Simulation summary

Calculations on the (100) surface of rutile VO2 (space group P42/mnm) (9.1 Å film) with PET-OMAD-S (machine-learned potential) yield a surface energy of 0.72 J/m2.

With DFT-PBE, we obtain for a (001) slab of tetragonal GeSiO4 (space group #113) (5.6 Å thick) (remark: doubtful: it includes the strain energy of another functional's geometry) a surface energy of 0.60 J/m2.

With PET-MAD-S 1.6 (machine-learned potential), we obtain for a (001) slab of delta′-Ti2N (11.0 Å thick) a surface energy of 2.09 J/m2.

Calculations on a (110) slab of InSb (18.8 Å thick) with DFT-PBE yield a surface energy of 0.36 J/m2.

With DFT (LDA), we obtain for a (010) slab of orthorhombic TiNiS2 (space group #44) (16.9 Å thick) (remark: doubtful: it includes the strain energy of another functional's geometry) a surface energy of 1.70 J/m2.

With rSCAN, we obtain for a (100) slab of monoclinic ZrTiGe2Si2 (space group #5) (6.6 Å thick) (remark: doubtful: it includes the strain energy of another functional's geometry) a surface energy of 1.57 J/m2.

Calculations on a (001) slab of baddeleyite TiO2 (7.4 Å thick) with DFT-PBEsol (remark: doubtful: the reference from which the result counts may be unsound) yield a surface energy of 0.89 J/m2. In experiments on TiO2 (rutile, P42/mnm), the mean surface energy is 2.2 J/m² (surface enthalpy).

Calculations on the (110) surface of Fe2CoAl (space group P4/mmm) (7.7 Å film) with DFT-PBEsol yield a surface energy of 2.35 J/m2.

With MACE-MPA-0 (machine-learned potential), we obtain for the (010) surface of IrPt (space group Pmmn) (7.7 Å film) a surface energy of 2.38 J/m2.

With DFT-PBEsol, we obtain for a (11-20) slab of trigonal InAlN2 (space group #156) (9.9 Å thick) a surface energy of 1.48 J/m2.

Calculations on a (010) slab of monoclinic InGa2AlP4 (space group #8) (9.8 Å thick) with DFT-PBEsol yield a surface energy of 0.73 J/m2.

Calculations on a (110) slab of thortveitite-type Y2Si2O7 (10.7 Å thick) with MACE-MPA-0 (machine-learned potential) yield a surface energy of 1.01 J/m2.

With DFT-PBEsol, we obtain for the (110) surface of GaPO4 (space group C2221) (9.9 Å film) a surface energy of 0.80 J/m2.

Calculations on the (111) surface of vacancy-ordered double perovskite Cs2PbCl6 (space group Fm-3m) (12.5 Å film) with PET-OMAD-S+D3(BJ) (machine-learned potential) yield a surface energy of 0.20 J/m2.

Calculations on a (010) slab of orthorhombic BaCuF4 (space group #36) (7.1 Å thick) with SevenNet-0 (machine-learned potential) yield a surface energy of 0.27 J/m2.

With DFT-PBE, we obtain for a (11-20) slab of hexagonal WN2 (space group #187) (5.8 Å thick) (remark: doubtful: it includes the strain energy of another functional's geometry) a surface energy of 3.52 J/m2.

With DFT (r2SCAN), we obtain for a (010) slab of orthorhombic Ta3CN2 (space group #38) (18.4 Å thick) (remark: doubtful: it includes the strain energy of another functional's geometry) a surface energy of 3.27 J/m2.

Calculations on a (11-20) slab of hexagonal TaNbC2 (space group #187) (5.6 Å thick) with PET-MAD-S 1.6 (machine-learned potential) yield a surface energy of 2.63 J/m2.

Calculations on the (100) surface of Cu2GaBS4 (space group I-4) (12.7 Å film) with PET-MAD-S 1.6 (machine-learned potential) yield a surface energy of 1.08 J/m2.

With PET-MAD-S 1.6+D3(BJ) (machine-learned potential), we obtain for a (11-20) slab of trigonal Cd2ZnTe3 (space group #156) (6.8 Å thick) a surface energy of 0.42 J/m2.

With DFT (r2SCAN), we obtain for a (110) slab of tetragonal HfZrC2 (space group #123) (9.4 Å thick) a surface energy of 1.82 J/m2.

Calculations on a (100) slab of orthorhombic GaAl4As5 (space group #44) (4.0 Å thick) with DFT-PBE (remark: doubtful: it includes the strain energy of another functional's geometry) yield a surface energy of 0.55 J/m2.

With PET-MAD-S 1.6 (machine-learned potential), we obtain for a (11-20) slab of rhombohedral AlCu (space group #166) (5.6 Å thick) a surface energy of 1.38 J/m2.

With PBE+D3(BJ), we obtain for a (100) slab of tetragonal In2GaAs3 (space group #119) (8.4 Å thick) (remark: doubtful: it includes the strain energy of another functional's geometry) a surface energy of 0.68 J/m2.

Calculations on a (11-20) slab of hexagonal CoCu (space group #187) (6.2 Å thick) with DFT-PBE yield a surface energy of 1.92 J/m2.

With DFT (r2SCAN), we obtain for a (10-10) slab of trigonal PtSeTe (space group #164) (10.2 Å thick) (remark: doubtful: it includes the strain energy of another functional's geometry) a surface energy of 0.52 J/m2.

Calculations on a (001) slab of orthorhombic CoWP (space group #62) (6.7 Å thick) with PET-OMAD-S (machine-learned potential) yield a surface energy of 2.66 J/m2.

Calculations on a (100) slab of orthorhombic TiIrSi2 (space group #31) (7.9 Å thick) with DFT-PBEsol (remark: doubtful: it includes the strain energy of another functional's geometry) yield a surface energy of 1.58 J/m2.

Calculations on a (100) slab of tetragonal BaTe3 (space group #113) (15.8 Å thick) with PBE+D3 (remark: doubtful: it includes the strain energy of another functional's geometry) yield a surface energy of 0.37 J/m2.

With DFT (LDA), we obtain for a (100) slab of tetragonal CaMn2Ge2 (space group #139) (7.9 Å thick) (remark: doubtful: it includes the strain energy of another functional's geometry) a surface energy of 1.74 J/m2.

Calculations on a (001) slab of cubic ScGaN2 (space group #227) (10.9 Å thick) with PET-OMAD-S (machine-learned potential) yield a surface energy of 1.03 J/m2.

With DFT-PBEsol, we obtain for the (001) surface of monoclinic InGaO3 (space group C2/m) (11.8 Å film) a surface energy of 1.43 J/m2.